Calculated properties

aqueous oxidation of the Si-C bond of SiF3-CH3 (a cluster model of a low-k organosilicate) by HO2⁻, 3 additional explicit water molecules, 1 M etchant, stepwise oxidation
functional: B3LYP-D4/C-PCM
remark: this method missed its lab check; B3LYP-D4 and ωB97M-V disagree, so the saddle may be misplaced
ΔG(lower → upper point) at T = 25 °C using the barrier-determining pair from ωB97M-V: 102.8 kJ mol⁻¹

reaction in which the HF<sub>2</sub>⁻ anion, accompanied by the NH<sub>4</sub>⁺ cation, splits the Si–O bond of Si(CH<sub>3</sub>)(OH)<sub>2</sub>–OSiH<sub>3</sub> (a cluster model of a low-permittivity organosilicate) in water, 1 M pre-complexed etchant, +3 explicit H2O, associative route
functional: B3LYP-D4/C-PCM
remark: this method missed its lab check
ΔG(lower → upper point) at T = 25 °C using the barrier-determining pair from ωB97M-V: 72.4 kJ mol⁻¹

aqueous cleavage of the Si-N bond of SiCl(OH)2-NHSiH3 (a cluster model of nitride with leftover Cl) by HF, microsolvated by 3 extra waters, 1 mol/L etchant, associative route
functional: B3LYP-D4/C-PCM
remark: this method missed its lab check; ωB97M-V's Si-N barriers are far below those from measured etch rates
ΔG(lower → upper point) at T = 25 °C using the barrier-determining pair from ωB97M-V: 51.1 kJ mol⁻¹

aqueous cleavage of the In-O bond of In(OH)2(H2O)-OSi(OH)3 (a cluster model of a silicate of In) by water, +3 explicit H2O, pure H2O, hydrolysis
functional: B3LYP-D4/C-PCM
remark: this method missed its lab check; the metal has fewer neighbors than in many solids, so may react far more easily than its film; the metal may hold too few waters; ωB97M-V's barriers on metals are below measured ones; forms with a further bridge, which can be much lower, were left out
ΔG(lower → upper point) at T = 25 °C using the barrier-determining pair from ωB97M-V: 35.8 kJ mol⁻¹

aqueous cleavage of the Si-F bond of Si(OSiH3)3-F (a cluster model of fluorinated SiO2) by OH⁻, microsolvated by 3 extra waters, 1 mol/L etchant, associative route
functional: B3LYP-D4/C-PCM
remark: this method missed its lab check; rough, as its top isn't a saddle
ΔG(lower → upper point) at T = 25 °C using the barrier-determining pair from ωB97M-V: 46.8 kJ mol⁻¹

cleavage of the Si–O bond in Si(CH<sub>3</sub>)<sub>2</sub>(OH)-OSiH<sub>3</sub>, a molecular model of low-k organosilicate glass, by the OH⁻ ion in water, microsolvated by 3 extra waters, 1 mol/L etchant, associative route
functional: B3LYP-D4/C-PCM
remark: this method missed its lab check
ΔG(lower → upper point) at T = 25 °C using the barrier-determining pair from ωB97M-V: 75.9 kJ mol⁻¹

breaking of the Ge–H bond in GeH<sub>3</sub>-H by aqueous HF<sub>2</sub>⁻, 3 more waters included explicitly, 1 mol dm⁻³ etchant, proceeds directly with no adduct
functional: B3LYP-D4/C-PCM
remark: this method missed its lab check; ωB97M-V's barriers for Ge and SiGe are far above those from measured etch rates
ΔG(lower → upper point) at T = 25 °C using the barrier-determining pair from ωB97M-V: 133.1 kJ mol⁻¹

HF<sub>2</sub>⁻-induced splitting of YCl<sub>2</sub>(H<sub>2</sub>O)-OY(OH)<sub>2</sub>(H<sub>2</sub>O) (Y<sub>2</sub>O<sub>3</sub> model cluster) at its Y–O bond under aqueous conditions, plus 3 explicit H2O, etchant conc. 1 M, route beginning with attachment of the incoming group to the metal
functional: B3LYP-D4/C-PCM
remark: this method missed its lab check; the metal has fewer neighbors than in many solids, so may react far more easily than its film; the metal may hold too few waters; ωB97M-V's barriers on metals are below measured ones; forms with a further bridge, which can be much lower, were left out
ΔG(lower → upper point) at T = 25 °C using the barrier-determining pair from ωB97M-V: 44.8 kJ mol⁻¹

aqueous cleavage of the Si-O bond of Si(CH3)-O at a corner of the cage Si4O6, whose other corners bear H (a cluster model of a low-k organosilicate) by OH⁻, microsolvated by 3 extra waters, 1 mol/L etchant, associative route
functional: B3LYP-D4/C-PCM
remark: this method missed its lab check
ΔG(lower → upper point) at T = 25 °C using the barrier-determining pair from ωB97M-V: 48.5 kJ mol⁻¹

the aqueous cleavage of the Si-N bond of Si(OSiH3)2(NH2)-NHSiH3 (a cluster model of silicon oxynitride) by HF, 3 further explicit waters, etchant at 1 mol/L, associative path
functional: B3LYP-D4/C-PCM
remark: this method missed its lab check; probably overstates the barrier, as another protonated group would leave first; ωB97M-V's Si-N barriers are far below those from measured etch rates
ΔG(lower → upper point) at T = 25 °C using the barrier-determining pair from ωB97M-V: 58.7 kJ mol⁻¹

HF<sub>2</sub>⁻-induced splitting of SiF<sub>3</sub>-OSi(OH)F<sub>2</sub> (SiO<sub>2</sub> model cluster) at its Si–O bond under aqueous conditions, microsolvated by 3 extra waters, 1 mol/L etchant, associative route
functional: B3LYP-D4/C-PCM
remark: this method missed its lab check
ΔG(lower → upper point) at T = 25 °C using the barrier-determining pair from ωB97M-V: 19.3 kJ mol⁻¹

aqueous silicon oxynitride etch step in which water breaks the Si-O bond of the model cluster Si(OSiH<sub>3</sub>)<sub>2</sub>(NH<sub>2</sub>)-OSiH<sub>3</sub> with the help of H<sub>3</sub>PO<sub>4</sub>, microsolvated by 3 extra waters, 1 mol/L etchant, associative route
functional: B3LYP-D4/C-PCM
remark: this method missed its lab check
ΔG(lower → upper point) at T = 25 °C using the barrier-determining pair from ωB97M-V: 26.5 kJ mol⁻¹

OH⁻-induced splitting of SiF<sub>3</sub>-OSiF<sub>3</sub> (SiO<sub>2</sub> model cluster) at its Si–O bond under aqueous conditions, microsolvated by 3 extra waters, 1 mol/L etchant, associative route
functional: B3LYP-D4/C-PCM
remark: this method missed its lab check
ΔG(lower → upper point) at T = 25 °C using the barrier-determining pair from ωB97M-V: 39.3 kJ mol⁻¹

Si–O cleavage reaction Si(OH)<sub>3</sub>–OSn(OH)<sub>3</sub> + F⁻ in water (tin silicate cluster model), microsolvated by 3 extra waters, 1 mol/L etchant, associative route
functional: B3LYP-D4/C-PCM
remark: this method missed its lab check; the metal has fewer neighbors than in many solids, so may react far more easily than its film; the metal may hold too few waters; forms with a further bridge, which can be much lower, were left out
ΔG(lower → upper point) at T = 25 °C using the barrier-determining pair from ωB97M-V: 73.9 kJ mol⁻¹

wet-etch step in which aqueous HF<sub>2</sub>⁻ breaks the Si-H bond of SiGe (modeled as the cluster SiH(GeH<sub>3</sub>)<sub>2</sub>-H), microsolvated by 3 extra waters, 1 mol/L etchant, associative route
functional: B3LYP-D4/C-PCM
remark: this method missed its lab check
ΔG(lower → upper point) at T = 25 °C using the barrier-determining pair from ωB97M-V: 97.0 kJ mol⁻¹

aqueous cleavage of the Si-O bond of Si(OH)3-OC2H5 (a cluster model of deposited SiO2) by HF2⁻, microsolvated by 3 extra waters, 1 mol/L etchant, associative route
functional: B3LYP-D4/C-PCM
remark: this method missed its lab check
ΔG(lower → upper point) at T = 25 °C using the barrier-determining pair from ωB97M-V: 55.9 kJ mol⁻¹